DFT-r2SCAN gives the (111) Fe₄NbMg surface (F4̄3m, cubic) a surface energy γ of 2.14 J/m2.
a hydrogen-like model (on r2SCAN's band mass) predicts that H at an interstitial site in Bi₂O₂S (bismuth oxysulfide) (Pnnm, orthorhombic) (remark: a hydrogen-like estimate) has a donor CTL below the CB minimum of 0.00 eV and a depth of the defect's deepest level from the nearer band edge of 0.00 eV.
DFT-r2SCAN predicts that PtFe₄ (I4/m, tetragonal) has an enthalpy of formation of -0.17 eV per atom.
DFT-r2SCAN predicts that the (110) SnIrTi surface (F4̄3m, cubic) has an electron work function of 4.35 eV.
DFT-r2SCAN gives Ir₁₃Fe₄Nd₂ (R3m, rhombohedral) a ρ of 16.76 g/cm3, a formation energy ΔEcp relative to the most competing phases of 80 meV per atom and a N(EF) of 0.95 per eV per atom.
DFT-HSE06 predicts that Nb₇TaLi₂₄O₃₂ (R3m, rhombohedral) has a calculated energy gap including spin-orbit interaction of 5.66 eV, a ρ of 4.24 g/cm3 and a formation energy ΔEcp relative to the most competing phases of 0 meV per atom.
r2SCAN+rVV10 predicts that Sn₃CoAg₈Te₄S₈ (Fmm2, orthorhombic) has an incompressibility of 55 GPa.
the study of a defect (r2SCAN, along one configuration coordinate) predicts that Fe on In's site in stannite CuZn2InS4 (I-42m) has a full width at half maximum of the defect emission at 300 K of 0.24 eV and a total Huang-Rhys (HR) factor of the defect centre of 4.6.
DFT-r2SCAN gives Sn₂Ni (Pnnm, orthorhombic) a magnetization M of 0.00 μ_B/atom.
G0W0 from r2SCAN (with r2SCAN's spin-orbit coupling added) gives MgZn3Se4 (I-42m) a calculated minimum direct band gap (G0W0+SOC) of 3.02 eV and a calculated direct QP gap minus fundamental QP gap (G_0W_0, SOC included) of 0.00 eV.
DFT-HSE06 gives GdBO₃ (gadolinium borate) (C2/c, monoclinic) a calculated bandgap energy of 6.99 eV.
DFT-r2SCAN predicts that the (103) Hg₂GeSiP₄ surface (I4̄, tetragonal) (remark: may be polar) has a surface energy γ of 0.73 J/m2.
r2SCANh predicts that Be16TeSe7S8 (I-42m) has a calculated bandgap energy of 3.27 eV.
DFT-HSE06 gives CrVO4-type indium phosphate (Cmcm, orthorhombic) a magnetization M of 0.00 μ_B/atom.
DFT-r2SCAN predicts that the (010) GeSiO₄ surface (Cmmm, orthorhombic) has an ionization potential (IP) of 8.02 eV.
r2SCAN+rVV10 gives K4Na4W7MoO24 (P4mm) a V/N of 11.8 Å^3/atom.
DFT-r2SCAN gives Ru₁₆PbBa₇O₄₈ (P3̄1m, trigonal) a max. atomic moment of 1.37 μ_B and a Js of 0.00 T.
DFT-r2SCAN predicts that P at an interstitial site in MoTaC (C2/m, monoclinic) has a volume change on inserting one P atom of 14.5 Å3 and a net cell magnetic moment change ΔM for one added P atom of 0.00 μ_B.
RPBE gives the (103) surface of ThRh2Ge2 (I4/mmm) a RPBE ΔE_ads(*O) of -1.25 eV, a RPBE ΔE_ads(*N) of -0.52 eV and a ΔE_N* − ΔE_O* (RPBE) of 0.729 eV.
the study of a defect (r2SCAN, against HSE06's band edges) predicts that N replacing O in SnIn₂ZnO₆ (R3, rhombohedral) has a defect formation energy E_f (EF at midgap, most favorable chemical potentials) of 2.94 eV.
DFT-r2SCAN gives Sc₅Si₄ (Pnma, orthorhombic) (remark: the magnetic order is undecided) a magnetization M of 0.15 μ_B/atom.
r2SCAN+U+rVV10 predicts that α-CuV2O6 (P-1) has an enthalpy of formation of -1.98 eV per atom.
DFT-r2SCAN gives La₁₂P₄HS₈ (Pmm2, orthorhombic) (no spin) a V/N of 25.4 Å^3/atom.
the study of adsorption in BEEF-vdW (on RPBE's structures) gives the (101̄0) Ta₃S₄ surface (P6₃/m, hexagonal) a BEEF-vdW ensemble spread of the H* binding energy of 0.10 eV, a BEEF-vdW uncertainty in the adsorption energy of CO of 0.19 eV and a standard deviation of E_ads(H) − E_ads(CO) over the BEEF-vdW ensemble of 0.15 eV.